Relaxed structures from a DFT study of Al on Y's site next to Zr on Y's site in Y2O3 (Ia-3)

They can include metastable forms, forms that only their symmetry keeps from distorting, and reference structures, such as a clean host or a free molecule. Many lattices were held, and may come from another functional. Learned potentials proposed many of the starting structures, and made any amorphous part.

A supercell with the defect (1 Al, 48 O, 30 Y and 1 Zr atoms, charge +1), relaxed in r2SCAN:
80
Lattice="0 10.6089 0 0 0 -10.6089 -10.6089 0 0" pbc="T T T"
Zr -0.019 0.018 -10.604
Y -2.657 2.292 -10.589
Y -7.971 3.029 -10.562
Y -0.005 5.313 -10.605
O -3.809 3.936 -9.579
O -9.119 6.747 -9.576
O -1.488 9.29 -9.604
O -6.796 1.419 -9.545
O -4.252 6.817 -9.261
O -6.414 9.146 -9.325
O -1.017 1.439 -9.224
O -9.575 3.872 -9.19
O -9.314 9.696 -9.157
O -3.949 1.028 -9.133
O -6.68 4.3 -9.106
O -1.383 6.392 -9.128
Y -5.301 2.68 -8.299
Y -0.001 7.977 -8.317
Y -7.63 0.031 -7.972
Y -2.98 5.311 -7.969
Y -2.295 0.001 -7.944
Y -8.305 5.343 -7.95
Y -5.318 7.959 -7.666
Y -10.583 2.653 -7.599
O -1.357 4.255 -6.798
O -6.667 6.361 -6.794
O -3.912 9.538 -6.828
O -9.22 1.041 -6.711
O -6.349 1.51 -6.671
O -4.231 3.803 -6.685
O -9.56 6.829 -6.67
O -0.998 9.133 -6.658
O -3.808 6.681 -6.375
O -6.806 9.238 -6.399
O -1.444 1.358 -6.301
O -9.092 3.918 -6.32
Y -5.27 10.587 -5.356
Y -7.932 2.293 -5.282
Y -2.627 2.985 -5.295
Y -10.59 5.301 -5.281
Y -5.281 5.294 -5.317
Y -7.923 7.613 -5.297
Y -2.636 8.271 -5.312
Y -10.582 10.596 -5.246
O -3.815 1.357 -4.264
O -6.776 3.89 -4.25
O -1.487 6.66 -4.246
O -8.897 9.288 -4.081
O -0.968 3.728 -3.911
O -6.334 6.766 -3.943
O -4.249 9.1 -3.947
O -6.699 0.904 -3.828
O -3.908 4.228 -3.806
O -9.222 6.38 -3.794
O -1.353 9.551 -3.807
O -9.305 1.256 -3.643
Al -8.041 10.55 -3.085
Y -5.299 2.641 -2.998
Y -10.604 7.971 -2.942
Y -7.61 5.294 -2.653
Y -3.013 10.58 -2.656
Y -2.297 5.272 -2.64
Y -5.368 7.977 -2.349
Y -10.558 2.57 -2.224
O -7.025 9.737 -1.76
O -9.222 4.235 -1.492
O -3.948 6.377 -1.536
O -1.363 0.918 -1.401
O -4.239 1.501 -1.393
O -6.339 3.817 -1.376
O -1.067 6.766 -1.388
O -9.886 9.138 -1.197
O -6.839 6.754 -1.071
O -3.943 9.246 -1.061
O -1.471 3.875 -1.034
O -9.35 1.436 -0.638
Y -8.06 8.393 -0.089
Y -5.375 0.072 -0.039
Y -5.314 5.335 -0.016
Y -2.672 7.644 -0.034

A supercell with the defect (1 Al, 48 O, 30 Y and 1 Zr atoms, charge +1), relaxed in HSE06:
80
Lattice="0 10.6089 0 0 0 -10.6089 -10.6089 0 0" pbc="T T T"
Zr -0.018 0.016 -10.605
Y -2.656 2.289 -10.589
Y -7.973 3.03 -10.558
Y -0.005 5.315 -10.604
O -3.812 3.935 -9.576
O -9.124 6.752 -9.575
O -1.482 9.285 -9.599
O -6.791 1.418 -9.545
O -4.253 6.813 -9.258
O -6.413 9.153 -9.322
O -1.023 1.431 -9.224
O -9.573 3.88 -9.188
O -9.31 9.696 -9.162
O -3.947 1.032 -9.138
O -6.683 4.294 -9.107
O -1.384 6.391 -9.13
Y -5.3 2.68 -8.302
Y -0.001 7.976 -8.321
Y -7.624 0.031 -7.972
Y -2.984 5.31 -7.967
Y -2.291 -0.001 -7.947
Y -8.308 5.344 -7.95
Y -5.317 7.958 -7.66
Y -10.583 2.655 -7.597
O -1.36 4.252 -6.795
O -6.669 6.361 -6.791
O -3.911 9.537 -6.827
O -9.219 1.043 -6.707
O -6.349 1.507 -6.675
O -4.233 3.805 -6.684
O -9.559 6.826 -6.67
O -1.003 9.137 -6.66
O -3.811 6.681 -6.373
O -6.8 9.236 -6.399
O -1.44 1.361 -6.307
O -9.096 3.918 -6.324
Y -5.268 10.586 -5.357
Y -7.928 2.292 -5.288
Y -2.628 2.987 -5.296
Y -10.591 5.301 -5.28
Y -5.282 5.293 -5.317
Y -7.922 7.608 -5.297
Y -2.636 8.273 -5.312
Y -10.585 10.598 -5.252
O -3.815 1.358 -4.262
O -6.773 3.888 -4.247
O -1.483 6.662 -4.245
O -8.901 9.287 -4.089
O -0.978 3.731 -3.91
O -6.337 6.763 -3.943
O -4.244 9.1 -3.947
O -6.695 0.905 -3.841
O -3.909 4.228 -3.807
O -9.223 6.381 -3.795
O -1.353 9.551 -3.81
O -9.3 1.267 -3.649
Al -8.039 10.55 -3.1
Y -5.296 2.644 -2.999
Y -10.607 7.972 -2.941
Y -7.608 5.294 -2.652
Y -3.017 10.579 -2.656
Y -2.293 5.271 -2.641
Y -5.363 7.97 -2.348
Y -10.558 2.573 -2.215
O -7.028 9.74 -1.767
O -9.22 4.234 -1.487
O -3.946 6.374 -1.53
O -1.364 0.916 -1.394
O -4.238 1.498 -1.393
O -6.343 3.821 -1.375
O -1.069 6.762 -1.388
O -9.889 9.136 -1.19
O -6.834 6.758 -1.072
O -3.945 9.243 -1.063
O -1.466 3.874 -1.034
O -9.367 1.446 -0.624
Y -8.06 8.399 -0.09
Y -5.369 0.073 -0.034
Y -5.315 5.333 -0.014
Y -2.673 7.636 -0.032

A supercell with the defect (1 Al, 48 O, 30 Y and 1 Zr atoms, charge +1), relaxed in PBEsol:
80
Lattice="0 10.6089 0 0 0 -10.6089 -10.6089 0 0" pbc="T T T"
Zr -0.017 0.015 -10.607
Y -2.656 2.285 -10.589
Y -7.971 3.035 -10.558
Y -0.006 5.314 -10.604
O -3.816 3.931 -9.575
O -9.128 6.748 -9.574
O -1.479 9.286 -9.6
O -6.788 1.418 -9.543
O -4.251 6.808 -9.256
O -6.416 9.151 -9.322
O -1.022 1.434 -9.224
O -9.573 3.877 -9.188
O -9.309 9.689 -9.163
O -3.946 1.029 -9.14
O -6.683 4.294 -9.109
O -1.386 6.394 -9.132
Y -5.301 2.679 -8.304
Y -0.002 7.976 -8.323
Y -7.622 0.029 -7.972
Y -2.988 5.31 -7.967
Y -2.288 -0.001 -7.946
Y -8.312 5.341 -7.949
Y -5.316 7.957 -7.656
Y -10.585 2.655 -7.593
O -1.363 4.252 -6.789
O -6.671 6.361 -6.788
O -3.909 9.535 -6.821
O -9.22 1.044 -6.713
O -6.351 1.503 -6.673
O -4.232 3.81 -6.685
O -9.559 6.819 -6.673
O -1.003 9.14 -6.662
O -3.817 6.683 -6.375
O -6.796 9.235 -6.402
O -1.441 1.361 -6.307
O -9.102 3.916 -6.324
Y -5.27 10.587 -5.354
Y -7.931 2.289 -5.287
Y -2.63 2.992 -5.295
Y -10.592 5.301 -5.28
Y -5.284 5.294 -5.316
Y -7.924 7.605 -5.298
Y -2.637 8.278 -5.312
Y -10.588 10.599 -5.254
O -3.821 1.36 -4.262
O -6.772 3.889 -4.247
O -1.48 6.664 -4.242
O -8.911 9.282 -4.095
O -0.982 3.741 -3.906
O -6.338 6.763 -3.941
O -4.243 9.105 -3.946
O -6.696 0.913 -3.834
O -3.91 4.227 -3.81
O -9.221 6.381 -3.801
O -1.355 9.55 -3.814
O -9.312 1.268 -3.657
Al -8.048 10.546 -3.084
Y -5.297 2.644 -3.002
Y -10.607 7.97 -2.95
Y -7.605 5.294 -2.652
Y -3.019 10.58 -2.657
Y -2.291 5.273 -2.64
Y -5.362 7.971 -2.343
Y -10.56 2.576 -2.215
O -7.014 9.723 -1.755
O -9.22 4.235 -1.483
O -3.944 6.377 -1.525
O -1.364 0.922 -1.398
O -4.236 1.494 -1.393
O -6.343 3.824 -1.377
O -1.069 6.764 -1.388
O -9.876 9.142 -1.203
O -6.829 6.753 -1.071
O -3.94 9.243 -1.063
O -1.465 3.875 -1.033
O -9.358 1.447 -0.636
Y -8.057 8.395 -0.086
Y -5.367 0.071 -0.033
Y -5.314 5.332 -0.014
Y -2.673 7.635 -0.031

A supercell with the defect (1 Al, 48 O, 30 Y and 1 Zr atoms, charge +1), relaxed in RPBE:
80
Lattice="0 10.6089 0 0 0 -10.6089 -10.6089 0 0" pbc="T T T"
Y -2.657 2.292 -10.589
Y -7.969 3.025 -10.567
Y -0.006 5.312 -10.605
O -3.804 3.938 -9.585
O -9.115 6.741 -9.579
O -1.493 9.291 -9.61
O -6.801 1.415 -9.545
O -4.257 6.823 -9.263
O -6.409 9.136 -9.324
O -1.009 1.449 -9.231
O -9.578 3.859 -9.197
O -3.95 1.023 -9.126
O -6.679 4.301 -9.101
O -1.381 6.388 -9.121
O -9.315 9.697 -9.148
Y -5.301 2.678 -8.298
Y -0.002 7.976 -8.317
Y -7.629 0.031 -7.969
Y -8.306 5.34 -7.95
Y -2.981 5.311 -7.969
Y -2.295 0.001 -7.948
Y -5.319 7.96 -7.666
Y -10.583 2.653 -7.599
O -1.358 4.258 -6.806
O -6.668 6.356 -6.801
O -3.917 9.544 -6.833
O -9.224 1.036 -6.718
O -6.346 1.518 -6.664
O -4.237 3.797 -6.682
O -9.566 6.834 -6.667
O -0.995 9.127 -6.655
O -3.805 6.679 -6.371
O -6.813 9.24 -6.395
O -1.452 1.354 -6.3
O -9.089 3.92 -6.318
Y -5.274 10.588 -5.351
Y -7.935 2.294 -5.28
Y -2.63 2.984 -5.297
Y -10.593 5.3 -5.283
Y -5.283 5.296 -5.317
Y -7.925 7.615 -5.297
Y -2.638 8.271 -5.312
Y -10.585 10.598 -5.248
O -3.809 1.355 -4.269
O -6.785 3.897 -4.253
O -1.494 6.656 -4.251
O -8.895 9.288 -4.079
O -0.966 3.717 -3.918
O -6.332 6.777 -3.945
O -4.254 9.093 -3.948
O -6.695 0.913 -3.808
O -3.913 4.232 -3.8
O -9.226 6.374 -3.789
O -1.353 9.555 -3.801
O -9.318 1.275 -3.653
Al -8.053 10.558 -3.057
Y -5.301 2.643 -2.997
Y -10.605 7.969 -2.946
Y -7.612 5.295 -2.653
Y -3.013 10.581 -2.657
Y -2.3 5.273 -2.64
Y -5.368 7.978 -2.344
Y -10.56 2.574 -2.231
O -7.01 9.742 -1.739
O -9.226 4.238 -1.5
O -3.951 6.373 -1.543
O -1.358 0.919 -1.413
O -4.242 1.507 -1.39
O -6.337 3.81 -1.373
O -1.064 6.774 -1.386
O -9.875 9.134 -1.205
O -6.844 6.75 -1.064
O -3.933 9.248 -1.056
O -1.477 3.88 -1.031
O -9.313 1.41 -0.673
Y -8.055 8.389 -0.084
Zr -0.009 0.019 -0.005
Y -5.378 0.071 -0.04
Y -5.315 5.334 -0.016
Y -2.672 7.645 -0.034
